Simulation summary

When a freestanding 1.16 nm thick membrane with (100) surface orientation, made of iridium (No. 225) (6-atomic-layer slab, ordered F adsorption on the top side at a coverage of 6.7 × 10¹⁴ atoms/cm²) is calculated with PBEsol on rescaled r²SCAN geometries (remark: this method missed its lab check on elements' work functions), the work function Φ averaged over both faces is 5.97 eV.

When La substituting for Hf paired with an O vacancy at the 180° domain wall on (100) in polar orthorhombic (Pca2₁) HfO<sub>2</sub> (defect complex of charge +1 at (0, 0, 0) and (0.25, -0.25, -0.25) in the paraelectric parent cell, 3-coordinated O site, one per 51 Å² of wall, tetragonal pattern unreversed, polar layers unshifted, oxygen staying within its cation tetrahedron as the wall advances) is calculated with r²SCAN+rVV10 (remark: not checked against measurements; the wall slides freely from some places; the fixed cell favours places midway through a step; depends on the cell's width; uncorrected for its images' field, which can attract the wall), the overall activation energy for the domain wall to cross the defect, easier direction is 0.491 eV and the E<sub>a</sub> for domain-wall motion past the defect (overall, hard direction) is 1.447 eV.

When the reaction ScCp2* + AlH3Cl* → ScHCp2* + AlH2Cl* on Al/Sc-terminated Al3Sc(111) is calculated with r²SCAN+rVV10//rev-vdW-DF2 (remark: the same calculation in rev-vdW-DF2 missed its lab check; only an estimate, as no saddle converged), the E<sub>a</sub> relative to separately adsorbed reactants is 0.03 eV.

When a substitutional As impurity at the Ga site in alpha-gallium(III) oxide is calculated with G0W0@r²SCAN + r²SCAN relaxation energies (remark: the host's gap may be too narrow; not converged with the cell's size; not checked against measurements), the trap level E<sub>t</sub> − E<sub>v</sub> (0/2+) is 3.80 eV.

We ran r²SCAN on the Al adatom on fcc Al(110) (bulk-truncated surface) (remark: not checked against measurements; this ideal face wouldn't be stable in equilibrium) and found that its formation energy, with the bulk as the reference state is 0.03 eV.

We ran r²SCAN-D4//ωB97X-D3(BJ) on the gas-phase dissociative ionization e⁻ + SiF2(SH) → SiF2⁺ + SH + 2 e⁻ (remark: not checked against measurements) and found that its 0 K thermochemical limit for the reaction is 12.52 eV.

When the reaction Ru(EtCp)2 → C14H17Ru* + H* (by C-H scission; Ru(EtCp)2 = bis(ethylcyclopentadienyl)ruthenium) at a full inhibitor layer of 3-hexyne (bound by hexyne → C6H9* + ½ H2; 2.7 per nm²) on bare Cu(111) (1.48 nm² cell, gas at 10 Pa) is calculated with transition-state theory on optB88-vdW//r²SCAN+rVV10 (remark: not checked against measurements; an unconfirmed saddle; the inhibitors move aside, over an unknown barrier; with estimated vibrations), the Arrhenius activation energy of the reaction from the adsorbed state at 250 °C is 1.68 eV, the base-10 logarithm of the unimolecular rate constant from the adsorbed state in s⁻¹ at 250 °C is -2.3, the log10 of the reverse rate constant in s⁻¹ at 250 °C is 6.6 and the decadic logarithm of the reaction probability per incident molecule at 250 °C is -13.9.

When the gas-phase dissociative electron attachment e⁻ + HfCl3(SMe) → HfCl3 + SMe⁻ is calculated with PBE0-D3(BJ)//ωB97X-D3(BJ) (remark: not checked against measurements), the 0 K thermochemical limit for the reaction is 2.13 eV.

When a B1-MgO/B1-BeO (001) superlattice (7 and 1 cation planes in turn, stress-free, space group Pmc21, pseudocubic axes a ≤ b, single domain at 0 K and fixed strain) is calculated with DFT-LDA (remark: not checked against measurements; functionals give different space groups; r2SCAN+rVV10 misses the rise in permittivity seen in real (Be,Mg)O films), the effective dielectric permittivity across the layers for a field swing of ±1 MV/cm is 14.7, the field-induced out-of-plane polarization at 1 MV/cm is 1.21 μC cm⁻² and the energy-storage density W at E = 1 MV/cm (E ⊥ layers) is 0.61 J/cm³.

We ran r²SCAN+rVV10 on anion-substituted WZ Al<sub>0.67</sub>Sc<sub>0.33</sub>N ([P] = 8.33% of anions) (stress-free, single Al<sub>32</sub>Sc<sub>16</sub>P<sub>4</sub>N<sub>44</sub> special quasirandom structure, collective polarization reversal through the hexagonal-BN-like intermediate) (remark: not checked against measurements) and found that its ΔE<sub>sw</sub> (switching barrier) is 191.8 meV per formula unit, its energy difference between the reversed and initial states at fixed dopant positions is 10.7 meV per formula unit and its c-axis spontaneous polarization, half the polarization change on switching is 105.0 μC cm⁻².

We ran r²SCAN with semicore states on an O atom (bonded to 3 In and 1 Ga at 1.84 to 2.46 Å) in amorphous InGaZnO_x (In/Ga/Zn molar ratio 4/1/1) (quenched sample no. 2, free of defects) (remark: such values missed their lab check; a learned potential made the glass) and found that its C_Q(¹⁷O) is 1.73 MHz.

We ran r²SCAN+rVV10 on Ca-doped polar orthorhombic Hf<sub>0.5</sub>Zr<sub>0.5</sub>O<sub>2</sub> (Pca2₁) with Ca on 3.12% of cation sites and charge-compensating vacancies on 1.56% of O sites (coherently strained (001) film, -2% biaxial, disorder represented by one Zr<sub>16</sub>Hf<sub>15</sub>CaO<sub>63</sub> quasirandom cell, single ferroelectric domain, 1-axis long, 3-axis parallel to the fluorite-referenced polarization) (remark: not checked against measurements; functionals disagree widely) and found that its piezoelectric tensor element e33 is -0.81 C/m².

We ran B2GP-PLYP-D3(BJ)//ωB97X-D3(BJ) on gaseous IrCp(C2H4) (name: (cyclopentadienyl)(ethylene)iridium) (remark: not checked against measurements) and found that its vertical ionization potential is 7.13 eV, its IP_ad is 6.86 eV, its VEA is 0.66 eV, its adiabatic electron affinity (AEA) is 0.88 eV and its VDE (anion) is 1.09 eV.

When the reaction N-AlCl2* + H → N-AlCl* + HCl (ligand's removal by a hydrogen atom; following N-H* + AlCl3 → N-AlCl2* + HCl; the grafted Al is bonded to one N and two NH2 of the surface) on AlN(10-10) with Al-NH<sub>2</sub> and N-H surface groups, one on each top Al and N atom (surface cell area 0.93 nm²) is calculated with HSE06-D3(BJ)//r²SCAN+rVV10 (remark: not checked against measurements), the E<sub>ads</sub> of the unreacted molecule (negative = bound) is -0.04 eV, the reaction energy with both reactants and products at infinite separation is 0.94 eV, the reaction energy from separated reactants to adsorbed products, before desorption is 0.74 eV and the E<sub>des</sub> of the gaseous product is 0.20 eV.

We ran r²SCAN on Mg-doped polar orthorhombic ZrO<sub>2</sub> (Pca2₁) with Mg on 9.38% of cation sites and charge-compensating vacancies on 4.69% of O sites (zero stress, one Zr<sub>29</sub>Mg<sub>3</sub>O<sub>61</sub> special quasirandom structure (SQS)) (remark: not checked against measurements; a more distorted form of the stress-free polar phase is lower) and found that its lattice constant a is 5.228 angstrom, its b-axis lattice parameter is 5.090 angstrom and its lattice constant c is 5.098 angstrom.

When the aqueous half-reaction [Ge(OH)3(H2O)2]⁺ + 2 H⁺ + 2 e⁻ ⇌ [Ge(OH)(H2O)3]⁺ + H2O is calculated with LC-ωPBE-D3(BJ)/SMD//B3LYP-D4 with no outer waters (remark: the same calculation in ωB97M-V/SMD missed its lab check; the method's mean absolute error on like measurements is 0.44 V), the E° vs SHE is -0.24 V.

We ran GGA-PBEsol on Si on Zr's site in a stack of orthorhombic Hf0.5Zr0.5O2 between TiN(111) electrodes (2.1 Å from the electrode's outer plane at interface 1, at a site bonded to 6 O, 6.3×10¹³ per cm²) (remark: one site in one model; the defect moves or rebonds away from this site; includes another atom's leaving its site) and found that its electrons donated by the defect to the electrode (Bader) is -0.22 and its Bader charge on Si is -0.31 e.

We ran PBE0-D3(BJ)//ωB97X-D3(BJ) on the gas-phase dissociation RhH(chd) → Rh(chd) + H (chd: 1,3-cyclohexadiene) (remark: not checked against measurements) and found that its bond cleavage energy at 0 K is 2.91 eV.

When O_N defect in a freestanding h-BN monolayer is calculated with r²SCAN+rVV10 (remark: a lower bound, as the guest's own compounds aren't counted; not checked against measurements), the energy of formation when neutral, boron-rich, taking oxygen from O<sub>2</sub> gas is -1.30 eV and the energy of formation when neutral, nitrogen-rich, taking oxygen from O<sub>2</sub> gas is 1.39 eV.

When P42/mnm SnO<sub>2</sub> containing 5.7×10²⁰ W atoms/cm³ in place of 2.08% of the Sn atoms (periodically repeated neutral dopants, lattice constants fixed at the undoped r2SCAN values, no SOC) is calculated with TASK on r²SCAN geometries (remark: not checked against measurements; dopant states pin the Fermi level, so the carrier count is an estimate), the mean energy of the lowest majority-spin W d level in the conduction band (above the valence band edge) is 3.42 eV, the bottom of the lowest majority-spin W d level in the conduction band (above the valence band edge) is 3.42 eV, the top of the lowest majority-spin W d level in the conduction band (above the valence band edge) is 3.43 eV, the occupancy f of the lowest W-d level in the CB (majority spin) is 7.0 % and the share on W of the lowest majority-spin W d level in the conduction band is 70 %.

We ran LAK on r²SCAN geometries on InGaZnO<sub>4</sub> (R3m) containing 3.1×10²¹ cm⁻³ of Ti_In defects (25% of In sites) (crystalline, Ga and Zn in distinct layers, ordered neutral dopants, lattice constants fixed at pristine r2SCAN values, SOC neglected) (remark: not checked against measurements; dopant states pin the Fermi level, so the carrier count is an estimate) and found that its mean energy of the second-lowest minority-spin Ti d level in the conduction band (above the valence band edge) is 5.27 eV, its bottom of the second-lowest minority-spin Ti d level in the conduction band (above the valence band edge) is 4.12 eV, its top of the second-lowest minority-spin Ti d level in the conduction band (above the valence band edge) is 7.43 eV, its filling of the second-lowest minority-spin Ti d level in the conduction band is 0.0 % and its share on Ti of the second-lowest minority-spin Ti d level in the conduction band is 60 %.

When an In atom (bonded to 5 O and 1 H; to 5 O without the defect; 1.77 Å from the defect) at interstitial H (charge -1; as H on metal; nearest metals Zn at 1.6 Å, In at 1.8 Å, Ga at 2.5 Å, Zn at 3.0 Å and In at 3.2 Å) in a-InGaZnO<sub>4</sub> cooled at a rate of 270 × 10¹² K/s is calculated with HSE06 on r²SCAN geometries (remark: such values missed their lab check, which had only other elements; a learned potential made the glass; usually not the lowest form at this charge), the ¹¹⁵In NQCC (C_Q) is -260 MHz.

When Cr on Ge's site in diamond-cubic Ge (Fd-3m) (net spin 3 μB at charge -1 and 4 μB at charge -2) is calculated with HSE (remark: this level is far from its measurements), the mass-weighted atomic displacement between the relaxed -1 and -2 charge states is 3.37 amu^½ Å and the peak atomic displacement for the -1/-2 charge-state pair is 0.18 angstrom.

When Ar at an interstitial site in ordered In<sub>0.125</sub>Al<sub>0.875</sub>N (No. 8) (atomically ordered alloy) is calculated with G0W0@r²SCAN + r²SCAN relaxation energies (remark: the carriers may be the host's own; a lower state may be missing; the host's gap may be too narrow; not converged with the cell's size; not checked against measurements), the trap level E<sub>t</sub> − E<sub>v</sub> (0/1+) is 2.25 eV.